Calculated properties

PET-OMAD-S (machine-learned potential) gives hcp Y [P6_3/mmc] (at 2 GPa) (remark: without LO-TO splitting) a top optical phonon of 131 cm-1.

EAM (force field) predicts that W2Ta [P-3m1] (remark: without LO-TO splitting) has a top optical phonon of 186 cm-1.

PET-OMAD-S (machine-learned potential) predicts that Ti2VCN2 [I4mm] (remark: without LO-TO splitting) has a top optical phonon of 680 cm-1.

LDA gives B2 LaCd (at 2 GPa) (remark: without LO-TO splitting) a top optical phonon of 113 cm-1.